{"compound": "ordered Sn0.25Ge0.75", "space_group": "R3m", "method": "HSE", "density of states within about 0.2 eV of the Fermi level [states/eV per atom]": 0.026}
{"compound": "Sn2MoS3Te3", "space_group": "P3m1", "method": "r²SCAN+rVV10", "density of states within about 0.2 eV of the Fermi level [states/eV per atom]": 0.456}
{"compound": "VTiSiC3", "space_group": "P3m1", "system": "+2.4% [11-20]/[1-100] shear strain", "method": "HSE", "density of states within about 0.2 eV of the Fermi level [states/eV per atom]": 0.253, "energy relative to the unstrained cell [meV/atom]": 2.401, "shear stress [GPa]": 2.794}
{"compound": "YLaRu2Sn2", "space_group": "P4mm", "system": "in the unit cell of CaLaRu2Sn2", "method": "r²SCAN+SOC", "density of states within about 0.2 eV of the Fermi level [states/eV per atom]": 0.654}
{"compound": "MgLaAg2", "space_group": "R-3m", "method": "r²SCAN", "density of states within about 0.2 eV of the Fermi level [states/eV per atom]": 0.771, "mean Fermi velocity [10⁵ m/s]": 4.666}
{"compound": "Hf2NiAl3", "space_group": "R-3m", "method": "HSE", "density of states within about 0.2 eV of the Fermi level [states/eV per atom]": 0.520}
{"compound": "HfZr2Se3Te3", "space_group": "P3m1", "method": "HSEsol", "density of states within about 0.2 eV of the Fermi level [states/eV per atom]": 0.129}
{"compound": "Ba2Zn4Bi3P", "space_group": "C222", "method": "r²SCAN+SOC", "remark": "doubtful", "density of states within about 0.2 eV of the Fermi level [states/eV per atom]": 0.252}